DFT results

## zinc-blende GaAs (F-43m), S on As's site next to a vacancy of Ga, charge 0, spin 1, about Cs symmetry, nucleus: As with 3 Ga at 2.44 to 2.46 Å, with the most spin, mean of 2 alike
PBEsol on HSE06 geometries results
remark: the ground state is unsure; the isotropic part lacks core polarization; in a test radical the isotropic part was over 25% off the all-electron value
isotropic part of the ⁷⁵As hyperfine interaction: 133 MHz
b(⁷⁵As) (anisotropic hf term, A∥ = a + 2b): 45.4 MHz